B2GP-PLYP-D3(BJ)//ωB97X-D3(BJ) run on gas-phase dissociative ionization e⁻ + WOCl₄(py) → WOCl₃(py)⁺ + Cl + 2 e⁻, py: pyridine (remark: not checked against measurements) finished: 0 K thermochemical threshold energy = 9.81 eV
r2SCAN+rVV10//rev-vdW-DF2 run on surface reaction CH₃CH₂CH₂CH* → CH₃CH₂CH₂C* + H* over θ-CuAl₂(101) (Al/Cu termination) (remark: not checked against measurements) finished: reaction energy with each species adsorbed separately = 0.32 eV
HSE06 on r2SCAN geometries run on amorphous In-Ga oxide (In:Ga = 1:2), O atom (bonded to 1 In and 2 Ga; 3.28 Å from the defect) at an O vacancy holding one H (charge +1; as H on metal; the missing O was bonded to 1 In and 3 Ga; nearest metals Ga at 1.9 Å, Ga at 1.9 Å, Ga at 2.2 Å, In at 2.3 Å and Ga at 3.4 Å) (remark: such values missed their lab check; a learned potential made the glass) finished: ¹⁷O C_Q = 5.45 MHz
RPBE run on manganese at the Σ3 (111)[11̄0] symmetric tilt grain boundary in fcc iridium, areal solute density 1/0.77 nm⁻² (remark: only its sign in r2SCAN was checked against measurements) finished: ΔW_sep per solute atom (Rice-Wang), as-cleaved solute site, negative for embrittlement = 0.11 eV
DD-PBE0 on HSE06 geometries run on argutite (germanium(IV) oxide), nitrogen–nitrogen defect pair (N_O–N_O), charge 0, spin 1, about C2h symmetry, nucleus: Ge with 5 O at 1.88 to 1.89 Å and 1 N at 1.94 Å, 1.94 Å from the atom with the most spin, mean of 2 alike finished: CQ(⁷³Ge) = -15.0 MHz, integrated spin magnetization in the atom's Voronoi volume = -0.007 electrons
rev-vdW-DF2//r2SCAN+rVV10 run on fluorinated (111) surface of cubic bixbyite Y₂O₃, 3.1 F atoms/nm², reaction Y(HCOO)2* + F* + HCOOH(g) → Y(HCOO)3* + HF(g) at a top Y atom (originally bonded to 3 O and 3 F), simulation cell with a 1.94 nm² cross-section parallel to the surface (remark: not checked against measurements; a state may be metastable) finished: ligand uptake energy (negative = exothermic) = 0.19 eV
PBE0-D3(BJ)//ωB97X-D3(BJ) run on gas-phase dissociative ionization e⁻ + GaMe3(py) → GaMe2(py) + CH3⁺ + 2 e⁻, py: pyridine (remark: not checked against measurements) finished: 0 K thermochemical threshold energy = 12.87 eV
transition-state theory on r2SCAN+rVV10 run on H-covered Ge(111) with one adatom bound to each topmost Ge, etch step (*Ge)GeH2F → *GeH + GeHF(g) (GeHF leaving), computational cell spanning 1.25 nm² in the surface plane (remark: this method missed its lab check on barriers; the products lie above the transition state) finished: decadic logarithm of the rate coefficient in s⁻¹ for passage over the barrier at 25 °C = -13.4, decadic logarithm of the rate coefficient in s⁻¹ for passage over the barrier at 250 °C = -2.1, decadic logarithm of the rate coefficient in s⁻¹ for passage over the barrier at 600 °C = 4.0
r2SCAN-D4//ωB97X-D3(BJ) run on the gas-phase reaction Hf(MeCp)2(CH3)2 + SiH(NH2)3 → HfH(MeCp)(CH3)2 + Si(NH2)3(cyclo[C(CH3)CHCHCHCH]), second reactant: a molecular model of a hydride on nitride; surface modeled: silicon nitride (remark: not checked against measurements; the saddle lies below the separated products; another of the model's groups binds in the highest saddle, which may lie too low) finished: activation enthalpy at 298 K relative to the separated reactants on the singlet surface = 149.0 kJ/mol
DD-PBE0 on HSE06 geometries run on α-Al2O3 [R-3c], Hf on Al's site next to a vacancy of Al, charge +2, spin 2, about C1 symmetry, nucleus: O with 4 Al at 1.89 to 2.04 Å, 5.11 Å from the atom with the most spin (remark: the ground state is unsure) finished: ¹⁷O isotropic hyperfine coupling constant = -9.98 MHz, uniaxial hyperfine constant b of the oxygen-17 nucleus (A∥ = a + 2b) = -9.09 MHz, ¹⁷O nuclear quadrupole coupling e²Qq/h = -1.79 MHz, integrated spin magnetization in the atom's Voronoi volume = 0.208 electrons
GGA-PBEsol run on single Sb adatom on clean TaC(100), non-reacted adsorption configuration (remark: the same calculation in r2SCAN+rVV10 missed its lab check) finished: adsorption energy relative to the isolated gas-phase atom (positive = exothermic) = 3.60 eV
PBEsol ΔSCF on r2SCAN+rVV10 geometries run on pristine ruthenium (0001) substrate, surface Ru atom (bonded to H and 9 Ru, and to C of the adsorbate; level with the adsorbate-free surface's top heavy atom; one of 2 alike) beside intact adsorbed NiCp2, surface coverage 0.99 nm⁻² (remark: its lab check passed, but had no case like this; partly dissociated, with a bond stretched by over 18%) finished: Ru 3d5/2 BE (vs. EF, one-point calibration to experiment) = 279.74 eV, XPS chemical shift of Ru 3d5/2 from the substrate component = -0.25 eV